Within DFT (LDA), Ge(Al) (site 5 of 5) in monoclinic Al5As8GaIn2 in Pm (1-in-10 replacement) (remark: doubtful: it includes the strain energy of another functional's geometry) is found to have an energy of substitution of 1.64 eV.
The (11-20) surface of MgYPd4Sn2 in R-3m (9.2 Å film) was studied in r2SCAN+D3(BJ)-ATM (remark: doubtful), where its D(E) averaged from about 0.2 eV below to about 0.2 eV above EF equals 0.466 states/eV per atom.